compound  symmetry  system  functional  remark  energy of substitution [eV]
TiSn2PtSe8  P3m1  In substituting for Sn (site 1 of 2), 1 in 6  GGA-PBEsol  doubtful: it includes the strain energy of another functional's geometry  0.1